Simulation summary

Nitrogen in an interstitial position (N(i)) in silicon (Si) (charge 0, spin 1/2, about Cs symmetry, nucleus: Si with 4 Si at 2.36 to 2.45 Å, 5.66 Å from the atom with the most spin) was studied in HSE06 (remark: the isotropic part lacks core polarization), where its isotropic hyperfine constant a(²⁹Si) equals -90.3 MHz and its anisotropic part b of the silicon-29 hyperfine interaction (where A∥ = a + 2b) equals -6.58 MHz.